First-principles data

| Formula | Symmetry | Functional | m$_{e}$* [m0] |
|---|---|---|---|
| CsFrH$_{2}$Pt | Cmcm, #63 | r2SCAN meta-GGA | 0.38 |
| CdKLiS$_{2}$ | P3m1, #156 | DFT (PBEsol) | 0.22 |
| NaLiZnGeSe4 | Pc | r2SCAN meta-GGA | 0.34 |
| SrCdWMoO8 | I-4 | DFT (PBEsol) | 0.95 |